Computed values

orthorhombic HeY₃Zr₅C₇ (Pmmm)
functional: r2SCAN
magnetization M: 0.00 μB per atom

tetragonal YZnAsO (P4/nmm)
functional: r2SCAN+rVV10
magnetization M: 0.00 μB per atom

KTa(BO3)2 (R-3)
functional: r2SCAN
magnetization M: 0.00 μB per atom

trigonal MgI (P3̄m1)
functional: r2SCAN+rVV10
magnetization M: 0.00 μB per atom

hexagonal Zn₃(BO₃)(PO₄) (P6̄)
functional: r2SCAN
magnetization M: 0.00 μB per atom

monoclinic Rb₃GdO₃ (C2/m)
functional: r2SCAN
magnetization M: 0.00 μB per atom

Ca4P6N12S (I-43m)
functional: r2SCAN
magnetization M: 0.00 μB per atom

monoclinic BaPoO₃ (P2₁/m)
functional: r2SCAN
magnetization M: 0.00 μB per atom

hexagonal LiTh₄Sb₂Te₃ (P6₃/mmc)
functional: r2SCAN+rVV10
magnetization M: 0.00 μB per atom

hexagonal Y₃Ni₂PdIn₃ (P6̄2m)
functional: r2SCAN
magnetization M: 0.00 μB per atom

orthorhombic NbRhSb (Pnma)
functional: PBEsol
magnetization M: 0.00 μB per atom

VS (Pmmn)
functional: r2SCAN+rVV10
magnetization M: 0.00 μB per atom

BaHgF4 (R-3m)
functional: r2SCAN
magnetization M: 0.00 μB per atom

orthorhombic Hf₃WC₄ (Cmmm)
functional: r2SCAN
magnetization M: 0.00 μB per atom

tetragonal ZnGa₂GeN₄ (I4̄)
functional: HSE06
magnetization M: 0.00 μB per atom

tetragonal Hg₂GeS₄ (I4̄)
functional: r2SCAN+rVV10
magnetization M: 0.00 μB per atom

CsB4CN3 (Cmcm)
functional: r2SCAN
magnetization M: 0.00 μB per atom

YZrSi2 (P21/m)
functional: r2SCAN
magnetization M: 0.00 μB per atom

Pt2Ge (Pnma)
functional: r2SCAN
magnetization M: 0.00 μB per atom

monoclinic Mg₄AsCl₅ (C2/m)
functional: r2SCAN+rVV10
magnetization M: 0.00 μB per atom

NbMoO5Cl (Pm)
functional: r2SCAN+D4
magnetization M: 0.00 μB per atom

hexagonal Mg₂NiSi (P6₃/mmc)
functional: r2SCAN
magnetization M: 0.00 μB per atom

tetragonal ZrGa₂Al (I4̄m2)
functional: r2SCAN
magnetization M: 0.00 μB per atom

tetragonal Th₃Ga₄ (P4̄m2)
functional: PBE
magnetization M: 0.00 μB per atom

Ruddlesden-Popper SrSm₂Al₂O₇
functional: r2SCAN
remark: 4f moments left out
magnetization M: 0.00 μB per atom

tetragonal CaAu₂ (I4/mmm)
functional: r2SCAN+rVV10
magnetization M: 0.00 μB per atom

K3LuI6 (R-3)
functional: r2SCAN+rVV10
magnetization M: 0.00 μB per atom

orthorhombic TaSn₂ (Fddd)
functional: r2SCAN
magnetization M: 0.00 μB per atom

monoclinic K₂NaAlO₃ (C2/m)
functional: r2SCAN
magnetization M: 0.00 μB per atom

calcite-type InBO₃
functional: r2SCAN+rVV10
magnetization M: 0.00 μB per atom

MnCo4ZnGe2 (P4/mmm)
functional: r2SCAN
remark: the magnetic order is undecided
magnetization M: 0.79 μB per atom

LaRhBi (Pnma)
functional: PBEsol
magnetization M: 0.00 μB per atom